Calculated properties

| Crystal | Symmetry | System | Method | Remark | ²⁷Al nuclear quadrupole coupling constant (NQCC) [MHz] |
|---|---|---|---|---|---|
| α-Al₂O₃ | R3̄c | hafnium on the aluminum site, charge 0, spin 1/2, about C3 symmetry, nucleus: Al with 6 O at 1.82 to 1.99 Å, 2.91 Å from the atom with the most spin, mean of 3 alike | DD-PBE0 on HSE06 geometries | the sign means little, as η is near 1 | -2.56 |